crystal	space group	case	method	remark	result
Sn2HfF8	-	Pb substituting for Sn in a sheet, 1 in 8	BLYP	doubtful: it includes the strain energy of another functional's geometry	ΔE_sub -0.2 eV
Ba4AsBr5	Immm	-	r2SCAN+rVV10	-	calculated direct band gap 1.809 eV